First-principles data

Al3In2P2Sb3 [R3m] (at 2 GPa) was studied in r2SCAN meta-GGA (remark: without LO-TO splitting), where its highest phonon wavenumber at q = 0 (without LO–TO splitting) equals 444 cm-1.
Within HSE06 hybrid DFT, Sc3S4 [I4/mmm] (-0.8% biaxial strain in the (100) plane) is found to have an average volume per atom of 19.3 Å3/atom.
BiKSTe [R3m] was studied in AFQMC, where its crystal binding energy relative to isolated atoms equals 3.021 eV atom⁻¹.
Within HSE06 hybrid DFT, Bi2Ca4SrO2 [Pmm2] is found to have a mean interatomic distance between calcium and its 2 nearest neighbouring atoms of 2.401 Å.
Within SevenNet-l3i5 (machine-learned potential), HgMg3O4 [Cmmm] (remark: without LO-TO splitting) is found to have a highest phonon wavenumber at q = 0 (without LO–TO splitting) of 557 cm-1.
Within r²SCAN+D3(BJ), SO3 [P2_1/c] (+2.25% (001) biaxial strain, out-of-plane dimension fixed) is found to have a lowest Γ-point phonon frequency excluding acoustic modes (imaginary reported as negative) of 43.69 cm-1.
Within r2SCAN meta-GGA, TlRuSr2O6 [Fm-3m] (remark: not the ground state) is found to have an average volume per atom of 13.8 Å3/atom.
Within DFT (PBEsol), PdHf2N [R-3m] is found to have a C13 of 123.8 GPa, a C33 of 362.7 GPa, a C44 of 62.90 GPa, an orientationally averaged unscreened plasma frequency of 4.340 eV, an unscreened plasma energy in the basal plane of 4.896 eV and a c-axis Drude plasma frequency of 2.929 eV.
Within N12, Sc2PO [R-3m] is found to have a basal-plane ρλ of 13.72 10⁻¹⁶ Ω m² and an out-of-plane (c-axis) ρλ product of 11.21 10⁻¹⁶ Ω m².
Within PET-OMat-S (machine-learned potential), Rh3IrCr4 [I4/mmm] (remark: doubtful: the cell and its end members may not have kept one structure) is found to have an excess enthalpy over a mechanical mixture of P4/mmm CrRh and P4/mmm CrIr of -1.788 meV/atom.
In4Sb3P [Cm] (uniaxial strain ε = +1% along [001]) was studied in r2SCAN meta-GGA, where its average volume per atom equals 32.9 Å3/atom.
Within HSE06 hybrid DFT, CoGe2 [Cmce] (under +5.4% shear between [001] and [100]) is found to have a calculated VBM–CBM gap of 0.00 eV. When unstrained CoGe2 (phase not stated) is measured, the band gap is 0 eV (metallic, no gap).
CaGaAlS4 [Cmcm] was studied in DFT-LDA, where its ΔH_f equals -1.33 eV atom⁻¹.
Nb3C2 [R3m] was studied in HSE06 hybrid DFT, where its density of electronic states g(E) within roughly 0.2 eV on either side of the Fermi level equals 0.366 states/eV per atom.
Al3PAs2 [P3m1] (uniaxial strain ε = +2% along [1-100]) was studied in r²SCAN-L, where its average volume per atom equals 22.2 Å3/atom.
Within r2SCAN meta-GGA, Li12BiSb3 [Pm-3m] is found to have an average electron effective mass of 0.32 m_e.